[linear response in PBEsol] ordered ScSe0.75S0.25 (Cmmm): electron-phonon coupling λ = 0.47